cubic Pb1 Sn1 V6 (Pm-3), fixed V6AlSn cell / MS-PBEl (remark: doubtful: the cells may be in different spin or electronic states, so their differences needn't come from the stated change) / electronic density of states near the Fermi level (within about 0.2 eV) 1.350 states/eV per atom
rhombohedral K1 S2 Zr1 (R-3m) / HSE / computed bandgap 0.00 eV
monoclinic C22H14N2O2S (C2/c), -0.8% (100) biaxial strain / r²SCAN+D4 / computed bandgap 1.86 eV
tetragonal Al1 Co2 Cu1 (P4/mmm), fixed Ru2CuAl cell / r²SCAN+SOC / net magnetization 0.68 μB/atom
hexagonal Ge2 Pb1 Pt2 (P6_3/mmc) / HSE / computed bandgap 0.00 eV
monoclinic Ag2 Mn1 Sb2 Te6 (C2/m) / DFT-LDA / electronic density of states near the Fermi level (within about 0.4 eV) 0.432 states/eV per atom / spin polarisation near the Fermi level 31.49 % / maximum site-projected spin moment 3.577 μB
tetragonal Ag1 H4 N1 Te4 W1 (I-4) / rev-vdW-DF2 / ΔEf -0.07 eV/atom
rhombohedral Cu6 Sn1 (R-3m) / GFN1-xTB (tight binding) / elastic tensor component C11 147.2 GPa / elastic tensor component C12 81.45 GPa / elastic tensor component C13 63.68 GPa / elastic tensor component C33 151.9 GPa / elastic tensor component C44 20.17 GPa
trigonal Co1 Cs1 H6 Zn1 (P312), at 3 GPa / PBEsol+DMFT / highest long-lived on-site d-electron moment in the paramagnetic (PM) phase 0.000 μB / largest instantaneous d-electron local moment 1.185 μB
orthorhombic S2 Sc2 Te1 (Immm), -1.5% (001) biaxial strain / GW (G0W0@r²SCAN) / computed min. direct gap 2.641 eV
CaYCo2Ga (Imm2) / GGA-PBEsol / B0 89 GPa
tetragonal Mg1 Mn2 Ti1 (P4/mmm) / TM (remark: doubtful) / electronic density of states near the Fermi level (within about 0.2 eV) 0.884 states/eV per atom / mean Fermi velocity ⟨vF⟩ 2.475 10⁵ m/s / spin polarisation near the Fermi level -55.11 % / maximum site-projected spin moment 2.343 μB